Computed values

At the r2SCAN+D3(BJ) level, orthorhombic GaInSrS₄ (space group I222, #23) (remark: doubtful: it includes the strain energy of another functional's geometry) shows an energy of mixing from SrIn2S4 and SrGa2S4 in the I422 structure of 3.918 meV/atom.